{"formula": "TiAg₂", "sg": "No. 129", "xc": "LDA", "ΔEf [eV atom⁻¹]": -0.1}